Calculated properties

DFT-PBE run on CdMnCl4, sheet, +2% uniaxial strain in its plane, at right angles to a shortest lattice vector, other dimensions held (remark: doubtful) finished: harmonic average of the effective mass of holes over crystal directions = 1.442 mₑ